compound  space group  system  measured  theory  remark  result
tetragonal SnNaO3  P4mm, tetragonal  -  -  MS2  doubtful: it includes the strain energy of another functional's geometry  E_f -1.17 eV/atom
rhombohedral Mn4MgS6  R-3, rhombohedral  -3.6% equibiaxial strain in (0001)  -  DFT-PBEsol  -  ε⊥ (normal to the (0001) plane) 0.741 %
monoclinic WHfO5  Pm, monoclinic  [100] axis strained uniaxially by +1.5%  -  PET-OMAD-S (machine-learned potential)  -  E(ε) − E(0) 1.572 meV per atom; uniaxial stress (tension positive) 2.314 GPa
monoclinic GaAlO3  C2/m  +2.25% shear strain between [001] and [010]  -  DFT-PBEsol  -  electron effective mass 0.32 m_0
Ru2PtNiGe4  Pm  -  -  DFT-PBE  -  E_f -0.33 eV/atom
fluorite-type CoSi2  Fm-3m, cubic  -  -  DFT-r2SCAN  -  density of states at the Fermi level 0.321 states/eV per atom; average vF 7.950 10⁵ m/s
tetragonal WCaBa2S6  I4/m, tetragonal  +1% equibiaxial strain in (100)  -  DFT-PBEsol  -  average volume per atom 24.6 Å3/atom
monoclinic ZnSnSi2O6  C2/c, monoclinic  -  -  DFT-r2SCAN  -  shortest bond length from Si to its first coordination sphere 1.612 Å; maximum distance from Si to its first-shell neighbors 1.640 Å
ordered MoS1.5Se0.5  -  atomically thin sheet  -  PBEsol+SOC  -  calculated Eg (direct) 1.662 eV
orthorhombic Co2Pt4Ge3  Amm2, orthorhombic  +1% (001) biaxial strain, out-of-plane dimension fixed  -  DFT-PBE  -  mean nearest-neighbor separation 2.453 Å; shortest bond length from Ge to its first coordination sphere 2.394 Å; maximum distance from Ge to its first-shell neighbors 2.868 Å
rhombohedral ordered Mg0.5Zn0.5O  R-3m, rhombohedral  -1.5% (0001) biaxial strain, out-of-plane dimension fixed  Mg0.5Zn0.5O (alloy): band gap 4.5 eV (film)  HSE06@PBE  -  calculated band gap 4.97 eV
tetragonal Ag3Li2  I4/mmm, tetragonal  +2.4% (001) biaxial strain, out-of-plane dimension fixed  -  DFT-PBEsol  doubtful: the k-mesh, or the interpolation on it, may be too coarse  electronic DOS in a window of about ±0.2 eV centered on the Fermi energy 0.286 states/eV per atom